First-principles data

| Formula | Symmetry | Case | Method | Remark | Result | measured |
|---|---|---|---|---|---|---|
| Ho2Ir3Ga9 | Cmcm | (110) surface | r²SCAN | - | specific surface energy 1.38 J/m2 | - |
| (001) scheelite ZrGeO4 surface | - | - | the study of adsorption in HSE06 (starting from r²SCAN's structures) | - | CO adsorption energy (HSE06) -0.20 eV | - |
| (110) CuPt7Rh16 surface | Cm | - | r²SCAN | - | specific surface energy 2.43 J/m2 | - |
| D03 Ta3W | Fm-3m | - | r²SCAN+rVV10 | - | cell volume per atom 17.2 Å3/atom | - |
| (001) ordered Mg0.25Hg0.75S surface | I-42m | - | r²SCAN+rVV10 | - | specific surface energy 0.34 J/m2 | - |
| (010) Mg3Te2Se surface | Cc | against: CdTe | band alignment in DD-RSH-CAM (as a correction to r²SCAN) | - | DD-RSH-CAM barrier height Φe for electrons coming from CdTe 1.07 eV; VBO relative to CdTe (DD-RSH-CAM, positive for a deeper VBM) 0.90 eV; lowest charge-injection barrier Φ_min from CdTe at the DD-RSH-CAM level 0.90 eV | - |
| Ag3BaTe3 | P63/m | - | r²SCAN | - | formation energy -0.61 eV/atom | - |
| Cs3Te2S | P31m | - | r²SCAN+rVV10 | - | ρ 4.01 g/cm3; cohesive energy per atom 2.80 eV/atom | - |
| Ag3B5O9 | P212121 | - | r²SCAN | - | shear elastic modulus 47 GPa; Young modulus 119 GPa | - |
| NiTaRb2S4 | C2/c | - | r²SCAN+rVV10 | - | bulk elastic modulus 24 GPa | - |
| ZnInGaO4 | R3m | Co on Ga's site | the study of a defect (r²SCAN, along one configuration coordinate) | - | FWHM of the defect emission band at 300 K 0.63 eV; defect Huang-Rhys factor S 21.8 | - |
| Mo11Zn12SeO48 | C2 | - | r²SCANh | - | computed band gap in the presence of spin-orbit coupling 3.33 eV; ρ 5.77 g/cm3; decomposition energy (negative if stable) 17 meV per atom | - |
| Ni3Ca2Si5 | Ibam | - | r²SCAN | - | formation energy -0.60 eV/atom | - |
| Fe2Zn | Fmmm | - | r²SCAN | - | maximum local magnetic moment 2.84 Bohr magnetons; magnetic polarization J 1.69 T; absolute spin polarisation at the Fermi level 49 %; E(lowest non-FM order) − E(FM) 9 meV per magnetic atom | - |
| Al2MgGeN4 | Pmn21 | - | G0W0 with spin-orbit coupling | - | computed bandgap energy 5.48 eV | - |
| Ho2Te5 | Cmcm | - | r²SCAN+D4 | - | cell volume per atom 29.2 Å3/atom | - |
| MoB | Pmma | - | r²SCAN | - | formation energy -0.05 eV/atom | MoB (phase not stated): formation enthalpy = -21 kcal/mol (298 K) |
| ordered Hg0.75Zn0.25S | I-42m | - | r²SCAN+rVV10 | - | ρ 6.93 g/cm3; decomposition energy (negative if stable) 38 meV per atom; cohesive energy per atom 2.40 eV/atom | - |
| LaSiTe3 | R-3 | - | r²SCAN+rVV10, harmonic | - | lowest zone-center optical phonon frequency from r2SCAN (imaginary modes shown as negative) 18 cm⁻¹; frequency of the top phonon branch at Γ at the r2SCAN level, ignoring LO-TO splitting 499 cm⁻¹; lowest r2SCAN phonon frequency at zone-boundary points q = G/2 (negative if imaginary) 11 cm⁻¹; r²SCAN minimum phonon frequency (negative if imaginary, otherwise set to 0) 0 cm⁻¹; highest phonon frequency calculated with r2SCAN 500 cm⁻¹; ⟨ωph⟩ (r2SCAN) 140 cm⁻¹ | - |
| LuP3O9 | Cc | - | HSE | - | computed bandgap energy 7.64 eV | - |
| (10-1) double perovskite TiMgNd2O6 surface | - | - | r²SCAN | - | specific surface energy 1.48 J/m2 | - |
| Cs4CaI6 | R-3c | (10-11) surface | r²SCAN+rVV10 | - | specific surface energy 0.23 J/m2 | - |
| (100) CuAgSe2 surface | P21/c | - | r²SCAN | perhaps lowered by a distortion | specific surface energy 0.29 J/m2 | - |
| Ga3Ni13Ge6 | P3121 | - | r²SCAN | - | root-mean-square Fermi speed ⟨v_F²⟩^(1/2) 2.22 10⁵ m/s; unscreened plasma frequency along a 1.82 eV; plasma frequency along the b axis 1.82 eV; plasma frequency ωp along c 2.51 eV | - |